Simulation summary

We ran r2SCAN+rVV10 on the etch step *AlF3 + HCl(g) → *AlF3-Cl + H (on 1 O) (HCl splitting its H-Cl bond) on fluorinated α-Al2O3(0001), with 15.3 bridging F per nm² (1.37 nm² cell) (remark: not checked against measurements) and found that its pre-reaction adsorption energy, negative for a bound state is -0.15 eV. When the gas-phase reaction [AlMe2(OMe)]2 → 2 AlMe2(OMe) is calculated with PBE0-D3(BJ) (remark: not checked against measurements), the reaction enthalpy for dissociation at 298 K is 241.3 kJ/mol and the reaction entropy ΔSr (298 K, 1 bar) is 204 J/(mol K). We ran harmonic transition-state theory on rev-vdW-DF2 on the reaction Ti(CH3)2Cp2* → Ti(cyclo[CCHCHCHCH])(CH3)2(Cp)* + H* on Si-terminated C49-TiSi2(021) (axes a < c < b) (remark: this method missed its lab check on barriers; the barrier may be far too high, as the path may not begin at the reactant's lowest pose) and found that its log10 of the forward rate constant in s⁻¹ at 200 °C is -0.4, its log10 of the forward rate constant in s⁻¹ at 300 °C is 2.1, its log10 of the forward rate constant in s⁻¹ at 400 °C is 3.8, its lg(k_rev/s⁻¹) at 300 °C, site-normalised, unit coverages is -0.2 and its log10 of the fraction of gas-phase collisions with the surface that lead to reaction at 300 °C is -5.6. We ran ωB97M-V//r2SCAN+rVV10 on atomic H adsorbed on diamond(100)-(2×1), with one H on each dimer atom (coverage 0.99 per nm²) (remark: not checked against measurements) and found that its binding energy to the surface (negative if bound) is 0.04 eV and its energy of adsorption from half an isolated H2 molecule is 2.39 eV. We ran rev-vdW-DF2//r2SCAN+rVV10 on the reaction [C4H9S]* + Ru(tmm)(CO)3 → [C4H9S]Ru(tmm)(CO)2* + CO (Ru(tmm)(CO)3 = tricarbonyl(trimethylenemethane)ruthenium) at a full inhibitor layer of butanethiol (bound by BuSH → C4H9S* + ½ H2; 6.1 per nm²), less one molecule per cell, on bare Cu(111) (1.48 nm² cell) (remark: not checked against measurements; a higher saddle may lie on the way; from a constrained structure, not a true saddle) and found that its ETS relative to the separated reactants is 2.69 eV and its barrier height measured from the adsorbed state is 3.17 eV. When Fe on W's site beside an adatom of H in free-standing monolayer 2H-WS2 is calculated with rev-vdW-DF2, the charge state with the lowest formation energy at midgap EF is 0.00 e. When CO(ad) on Mo(110) precovered with the same species at an areal density of 12.5 nm⁻² (1.12 nm² cell) is calculated with r2SCAN+rVV10//rev-vdW-DF2 (remark: the same calculation in rev-vdW-DF2 missed its lab check on clean surfaces), the ΔE_ads (negative for stable adsorption) is -1.55 eV and the change in E_ads with respect to the pristine surface (positive = less strongly bound) is 0.61 eV. When an O atom (bonded to 2 Ga and 1 Zn; 2.69 Å from the defect) at an O vacancy holding one H (charge -1; as H on metal; the missing O was bonded to 1 In and 3 Ga; nearest metals Ga at 1.8 Å, Ga at 2.2 Å, In at 2.2 Å, Ga at 2.4 Å and Ga at 3.0 Å) in amorphous In-Ga-Zn oxide (In:Ga:Zn = 1:3:2) is calculated with r2SCAN (remark: not checked against measurements; a learned potential made the glass; metals trap two of the electrons, and in HSE06 such forms are almost never as stable as charge +1; includes a lasting rearrangement of the glass; without the cell's charged background, about 0.2 eV higher per unit of positive charge; with the core hole its sign may differ), the initial-state chemical shift of the O 1s binding energy from its mean in the defect-free film is 0.35 eV and the O 1s binding energy shift in the initial-state approximation, relative to the same atom without the defect is -0.29 eV. When one Cu atom on free-standing monolayer InSe with one Se vacancy in the upper face (where it lands from above) is calculated with r2SCAN+rVV10 (remark: this method missed its lab check), the z coordinate relative to the sheet's mid-plane is 2.44 angstrom. We ran transition-state theory on HSE06-D3(BJ)//r2SCAN+rVV10 on the reaction O-H* + Hf(NMe2)4 → O-Hf(NMe2)3* + HNMe2 (Hf(NMe2)4 = tetrakis(dimethylamido)hafnium) at a full inhibitor layer of benzotriazole (bound by benzotriazole + OH* → C6H4N3* + H2O; 2.1 per nm²) on amorphous SiO2 with 4.1×10¹⁴ OH/cm² (1.45 nm² cell, gas at 10 Pa) (remark: not checked against measurements; one patch of a glass that a learned potential made; the slab has a lower form; with estimated vibrations) and found that its log10(r_net / s⁻¹) per site at 150 °C, competing reactions neglected is -2.5, its log10(r_net / s⁻¹) per site at 250 °C, competing reactions neglected is -2.9 and its log10(r_net / s⁻¹) per site at 350 °C, competing reactions neglected is -3.2. When a free pair of neutral cadmium and tin atoms (lowest electronic state found, classical scattering by the repulsive part of the potential, by centre-of-mass energy) is calculated with scalar-relativistic MP2 (remark: not checked against measurements), the transport cross-section σtr at E = 100 eV is 5.42 Å² and the transport cross-section σtr at E = 300 eV is 3.57 Å². We ran optB88-vdW//rev-vdW-DF2 on the Al(N(CH3)2)Cl fragment adsorbed on the (110) surface of RhAl terminated by both aluminum and rhodium (remark: the same calculation in rev-vdW-DF2 missed its lab check) and found that its reaction energy of formation from solid aluminum and the gases CH4, NH3, HCl and H2 is -2.04 eV. When gas-phase SiF3⁺ production via e⁻ + SiF3(NCO) → SiF3⁺ + NCO + 2e⁻ is calculated with CCSD(T)//ωB97X-D3(BJ) (remark: not checked against measurements), the 0 K thermochemical threshold energy is 14.61 eV. When the gas-phase dissociation WCpH⁺ → WH + Cp⁺ is calculated with ωB97M-V//ωB97X-D3(BJ) (remark: not checked against measurements), the dissociation energy D_0 is 6.14 eV. When Sb on Si's site next to interstitial H in diamond cubic Si in Fd-3m (in its lowest form at each charge) is calculated with r2SCAN (remark: the pair may not be bound; one charge would lose its carrier to a band), the (2+/0) CTL above the VBM is -0.16 eV, the dε(+2/0)/dP, referenced to the VBM is -24 meV/GPa and the rate of change with pressure of EC − ET for the (+2/0) level is 7 meV/GPa. When substitutional N at the O site in low-density amorphous InGaZnO4 (ρ = 5.53 g/cm³) (at an O site originally bonded to In at 2.13 Å, In at 2.16 Å, In at 2.22 Å, In at 2.34 Å) is calculated with r2SCAN (remark: a learned potential made the glass; not checked against measurements, and a related check on crystals missed; one site in one model), the ΔE for filling V_O with ½N2 (q = 0 → -1, EF = E_CBM, negative if favorable) is 0.38 eV and the ΔE for filling V_O with ½N2 (q = +2 → -1, EF = E_CBM, negative if favorable) is -0.40 eV. When MoSi2 in #139 (C11b structure, under a constant hydrostatic tension of 2 GPa, in tension along [100], other stresses relaxed, stress and strain counted from the hydrostatic state) is calculated with r2SCAN, the true stress at 1% elongation is 3.68 GPa, the true stress at 2.5% elongation is 8.89 GPa, the true stress at 5% elongation is 16.8 GPa, the true stress at 7.5% elongation is 23.6 GPa, the true stress at 10% elongation is 29.5 GPa and the true stress at 12.5% elongation is 34.4 GPa. When interstitial H in amorphous In-Ga oxide (In:Ga = 3:1) (180-atom sample no. 7) is calculated with HSE06 (remark: a learned potential made the glass; not checked against measurements; the RPA puts such levels lower in energy), the (+1/-1) transition level below the conduction band minimum (most stable site for each charge state, hydride only for charge -1) is -1.16 eV and the EC − ε(+1/-1) with each charge state at its lowest-energy site is -0.91 eV. We ran r2SCAN on Ga on Si's site next to a vacancy of C in 4H-SiC in P63mc (on the hexagonal site of Si and the quasi-cubic site of C, net spin 0 μB at charge +1 and 1 μB at charge 0) (remark: this method missed its lab check) and found that its (+/0) CTL above the VBM is 1.65 eV and its (+/0) CTL below the CBM is 0.96 eV. We ran B3LYP-D4/C-PCM on the H3PO4-aided aqueous reaction of water with the SiO2 model cluster Si(OSiH3)F2-OSiH3 that breaks the Si–O bond (3 further explicit waters, etchant at 1 mol/L, associative path) (remark: this method missed its lab check) and found that its Gibbs free energy increase at 25 °C between the two points that define the ωB97M-V barrier is 51.7 kJ/mol. When H on N's site in beta-Si3N4 in P63/m (on the 2c site with 3 Si neighbours at a mean 1.73 Å) is calculated with G0W0 from r2SCAN + r2SCAN relaxation energies (remark: the host's gap may be too narrow; not converged with the cell's size; not checked against measurements), the (2+/0) CTL above the VBM is 2.31 eV and the (0/2−) CTL above the VBM is 4.79 eV. When an O atom (neighbours Ga at 1.87 Å (which has 4 O), Ga at 1.88 Å (4 O), Zn at 2.07 Å (4 O); 3.44 Å from the defect) at interstitial H (charge -1; as H on metal; nearest metals Zn at 1.6 Å, Ga at 2.4 Å, Zn at 2.8 Å, Zn at 2.9 Å and Zn at 3.0 Å) in non-crystalline In–Ga–Zn oxide with [In]:[Ga]:[Zn] = 1:3:6 is calculated with r2SCAN (remark: such values missed their lab check; a learned potential made the glass; usually not the lowest form at this charge), the ¹⁷O quadrupole coupling constant (C_Q) is 3.67 MHz and the electric field gradient asymmetry parameter is 0.52. We ran r2SCAN on a Te substitutional on O (Te_O) in monoclinic ZrO2 (on the O site with 3 Zr neighbours at a mean 2.09 Å, net spin 1 μB at charge +3 and 0 μB at charge +2, in a metastable form at charge +3) (remark: it has rearranged away from the named sites; one charge is never the lowest (negative U); this method missed its lab check) and found that its (3+/2+) CTL above the VBM is 1.30 eV and its (3+/2+) CTL below the CBM is 2.85 eV. When a self-supporting (101)-cut sheet of tetragonal anatase (I41/amd) TiO2 made up of 4 layers of cations (2×1 cell, with 2 HCl taken up on each face per 39 Å² cell) is calculated with PBEsol on r2SCAN+rVV10 geometries (remark: not checked against measurements; these methods wrongly put other TiO2 phases below rutile), the E_rel (refs. bulk P42/mnm rutile and free HCl, 0 K) is -145.1 meV per cation and the bulk energy of the corresponding polymorph with respect to rutile (P42/mnm) is -63.4 meV per cation.